Compound & Space group & System & Functional & N(E) within ~0.2 eV of E$_F$ [states/eV per atom] \\
\hline
CrP$_2$ (chromium diphosphide) & C2/m, no. 12 & (1 0 0)-oriented surface, 10.6 Å film & PBEsol & 0.467 \\